- Co3Mn2Si (No. 65): r2SCAN meta-GGA bulk modulus B 210 GPa
- AgPd3La2As4 (No. 115): r2SCAN meta-GGA bulk modulus B 107 GPa
- CrMnLiO4 (No. 74): r2SCAN+U bulk modulus B 141 GPa
- Ca6P3N (No. 148): r2SCAN+rVV10 bulk modulus B 44 GPa
- PtLa4S7 (No. 12): r2SCAN meta-GGA bulk modulus B 67 GPa
- In3CuCa2 (No. 8): r2SCAN meta-GGA bulk modulus B 50 GPa
- SnCuPt4 (No. 12): r2SCAN meta-GGA bulk modulus B 211 GPa
- CuCoS2O8 (No. 14): r2SCAN+U bulk modulus B 69 GPa
- C24H16Cu2FeI4N8 (No. 2): r2SCAN+rVV10 bulk modulus B 20 GPa
- InPt3 (No. 139): r2SCAN meta-GGA bulk modulus B 215 GPa
- Sn3Ba4O10 (No. 139): r2SCAN meta-GGA bulk modulus B 133 GPa
- Ti5Si2Sb (No. 140): r2SCAN meta-GGA bulk modulus B 138 GPa